Simulation summary

FeTc2F8 [P-1] by r2SCAN+U -> average QTAIM charge of Fe 1.66 e, average QTAIM charge of Tc 1.87 e, average QTAIM charge of F -0.67 e
Sr3Ag4Ga2 [C2/m, #12] by r2SCAN meta-GGA -> average QTAIM charge of Sr 1.37 e, average QTAIM charge of Ag -0.83 e, average QTAIM charge of Ga -0.39 e
Am2O2(SO4) [C2/c, #15] by r2SCAN meta-GGA -> average QTAIM charge of Am 2.14 e, average QTAIM charge of S 4.08 e, average QTAIM charge of O -1.39 e
Sr2CeBiO6 [P21/c, #14] by r2SCAN meta-GGA -> average QTAIM charge of Sr 1.62 e, average QTAIM charge of Ce 2.30 e, average QTAIM charge of Bi 2.17 e, average QTAIM charge of O -1.29 e
MgTiN2 [Pnma, #62] by r2SCAN meta-GGA -> average QTAIM charge of Mg 1.71 e, average QTAIM charge of Ti 2.05 e, average QTAIM charge of N -1.88 e
BaSrCuTe3 [Cmcm, #63] by r2SCAN+rVV10 -> average QTAIM charge of Ba 1.40 e, average QTAIM charge of Sr 1.46 e, average QTAIM charge of Cu 0.18 e, average QTAIM charge of Te -1.01 e
Pd3Sb2Se2 [C2/m, #12] by r2SCAN meta-GGA -> average QTAIM charge of Pd -0.13 e, average QTAIM charge of Sb 0.50 e, average QTAIM charge of Se -0.30 e
C2H2BrN3Zn [P21/c, #14] by r2SCAN+rVV10 -> average QTAIM charge of Zn 1.20 e, average QTAIM charge of C 1.10 e, average QTAIM charge of N -1.03 e, average QTAIM charge of H 0.16 e, average QTAIM charge of Br -0.64 e